[r2SCAN+U] Tc2VLiO6 in R3, No. 146: largest local moment = 1.53 μ_B, saturation magnetisation μ_0M_s = 0.23 T, energetic preference for ferromagnetism over the lowest-lying alternative ordering = -173 meV per magnetic atom
[r²SCAN] ScK5O2F4 in P-3m1, No. 164: enthalpy of formation = -2.89 eV per atom
[r2SCAN+rVV10] Au2HgO2 in P4_12_12, No. 92: bulk elastic modulus = 69 GPa
[GGA-PBE] Sn2Pt4Sr in I4/mcm, No. 140: calculated density = 12.55 g/cm³, energy above the lowest-energy combination of other phases = 82 meV atom⁻¹, cohesive energy = 4.91 eV per atom, density of states at the Fermi energy = 0.34 per eV per atom
[HSE] lanthanum cobalt manganite in Pmma, No. 51: HSE06 band gap = 0.00 eV
[r2SCAN+rVV10] Ga2S3O10F4 in P1, No. 1: bulk elastic modulus = 36 GPa
[GGA-PBE] lithium pertechnetate in P6_3mc, No. 186: calculated smallest direct band-gap energy Eg,dir = 3.62 eV
[r2SCAN+U] CoTl2I4 in P2_1, No. 4: cell volume per atom = 41.1 Å³/atom
[GGA-PBE] FeLa2AgO6 in P2_1/c, No. 14: enthalpy of formation = -2.15 eV per atom
[r2SCAN+U] Na3Mn5O10 in C2/m: calculated density = 4.00 g/cm³
[diffusion Monte Carlo on cohesion (with LDA's fixed nodes)] cubic barium zirconate: DMC cohesive energy = 6.85 eV per atom
[r²SCAN] VNi2Be3 in P6/mmm: calculated density = 5.53 g/cm³, energy above the lowest-energy combination of other phases = 102 meV atom⁻¹, cohesive energy = 4.50 eV per atom, density of states at the Fermi energy = 0.37 per eV per atom
[r²SCAN] MnK2CsH6 in I4/mmm, No. 139: cell volume per atom = 15.9 Å³/atom
[r²SCAN] SrLu2GeO6 in P21: calculated density = 8.27 g/cm³, energy above the lowest-energy combination of other phases = 113 meV atom⁻¹, cohesive energy = 6.25 eV per atom
[r²SCAN] NiKF5 in P2_1, No. 4: energy cost of F2 loss = 0.93 eV per molecule, mass loss as F2 in the first decomposition step = 4.9 %
[GGA-PBE] Be2K3H7 in C2, No. 5: calculated smallest direct band-gap energy Eg,dir = 4.65 eV